Computed values

At the r²SCAN+rVV10 level, the band of the bend of OH bonded to Si (the higher in wavenumber of 2 such; one mode per cell) at the reacting site before the step Zn-O-H* + Hf(NMe2)4 → Zn-O-Hf(NMe2)3* + HNMe2 (earlier: ZnMe2 binds at O-H and loses Me as CH4, then H2O replaces the grafted group's Me with OH, releasing CH4) on α-cristobalite SiO2(101) with 4.9 single silanols per nm² (1.6 nm² cell) (remark: such values missed their lab check in r2SCAN+rVV10) shows a harmonic wavenumber of 1152 cm-1 and a harmonic wavenumber with D in place of H of 843 cm-1.